- ZrSi2 [Cmcm], Ar migration by the interstitial mechanism, at rest Ar takes a site of Si and pushes that atom out, in the slowest direction, along [010]: RPBE + harmonic transition-state theory on rescaled r2SCAN geometries and vibrations (remark: not checked against measurements; the small cell strains the saddle, raising its energy; one saddle of the network is mostly a move of host atoms, with an assumed prefactor; most of the impurity would be trapped at vacancies, so a measured diffusivity would be lower; reaching this path from the most stable site may cost more) log10 of the diffusion coefficient in m²/s at 100 °C -54.7, log10 of the diffusion coefficient in m²/s at 400 °C -33.3, log10 of the diffusion coefficient in m²/s at 800 °C -23.3, effective activation energy of diffusivity, −kB d(ln D)/d(1/T), at 400 °C 3.56 eV, log₁₀ of the diffusivity prefactor in m²/s at 400 °C -6.6
- cubic osmium monosilicide (OsSi) [No. 221], free-standing (100) slab, 0.73 nm thick,, 5 atomic layers, Si-terminated on both sides, T = 300 K, transport along [010]: PBEsol on rescaled r2SCAN geometries (remark: not checked against measurements; a lower magnetic state may have been missed; functionals differ widely on its moments) ballistic conductance divided by width (Gb/W) 9.34 G₀/nm, ballistic conductance per unit area 0.986 ×10¹⁵ S/m², area-normalized ballistic conductance relative to bulk 2.22, ratio of electrical conductivity to that of the bulk for a common constant relaxation time 0.738
- amorphous In-Zn-O with In:Zn = 1:3, Zn atom (bonded to 5 O; to 4 O without the defect; 2.67 Å from the defect) at interstitial H (charge -1; as a hydroxyl; nearest metals Zn at 2.5 Å, In at 2.5 Å, Zn at 2.6 Å, In at 2.7 Å and Zn at 2.7 Å): HSE06 on r2SCAN geometries (remark: such values missed their lab check; a learned potential made the glass; it may ionize in a larger cell; metals trap two of the electrons, and in HSE06 such forms are almost never as stable as charge +1) C_Q (e²qQ/h) of ⁶⁷Zn 26.5 MHz
- rhombohedral Sb2Te3 [R-3m], Se on Te's site, on the 3a site with 6 Sb neighbours at a mean 3.17 Å, with the pure elements as reservoirs: r2SCAN+rVV10 with HSE06 band edges (remark: an unsure finite-size correction; not checked against measurements) defect formation energy E^f for a mid-gap Fermi level -0.21 eV, preferred defect charge q with the electron chemical potential at mid-gap 0.00 e
- bare bixbyite In2O3(111), surface In atom (bonded to 5 O, and to F of the adsorbate; 1.2 Å below the adsorbate-free surface's top heavy atom; one of 2 alike) beside reacted WF6 (split into F5W (on In and O) and F (on In)), coverage 0.56 per nm²: r2SCAN+rVV10 (remark: other products may be lower) shortest In-O bond distance 2.09 Å, length of the longest indium–oxygen bond 2.25 Å, indium–fluorine bond distance to the adsorbate 2.29 Å
- m-zirconia, Cl–Ga defect pair (Cl_O–Ga_Zr), charge +1, spin 1/2, on the O site with 3 Zr at a mean 2.09 Å, about C1 symmetry, nucleus: O with 3 Zr at 2.10 to 2.18 Å and 1 O at 2.26 Å, 2.26 Å from the atom with the most spin: r2SCAN on HSE06 geometries (remark: this charge is never the stable one; in a test radical the isotropic part was over 25% off the all-electron value) ¹⁷O isotropic hyperfine coupling constant -63.8 MHz, uniaxial hyperfine constant b of the oxygen-17 nucleus (A∥ = a + 2b) -51.3 MHz
- extra Ir atom in amorphous SiOₓ with x = 1.5, q = +1 e, Fermi level in mid-gap, arithmetic mean over the global-minimum sites of the cells: HSE06 on r2SCAN geometries (remark: not checked against measurements; the glass is a bond-switching model; the glass settled further in some cells) dissolution energy with respect to a free Ir atom -4.85 eV
- gaseous TeCl(NCO), name: chloro(isocyanato)tellurium: binary-encounter-Bethe (BEB) theory on G0W0 levels//ωB97X-D3(BJ) (remark: not checked against measurements) total electron-impact ionization cross section Q_ion(10 eV) 0.308 Å², total electron-impact ionization cross section Q_ion(12 eV) 0.798 Å², total electron-impact ionization cross section Q_ion(15 eV) 2.30 Å², total electron-impact ionization cross section Q_ion(20 eV) 5.09 Å², total electron-impact ionization cross section Q_ion(30 eV) 9.00 Å², total electron-impact ionization cross section Q_ion(50 eV) 12.1 Å²